DFT results

(101) face of α-cristobalite (SiO$_{2}$) bearing 4.9 silicon–hydrogen bonds per square nanometer, HfCl4 adsorbed, 1.63 nm² supercell, gas pressure 10 Pa / transition-state theory on rev-vdW-DF2//r²SCAN+rVV10 (remark: not checked against measurements) / base-10 logarithm of the equilibrium fractional coverage of the intact adsorbate at 250 °C, without reactions: -9.9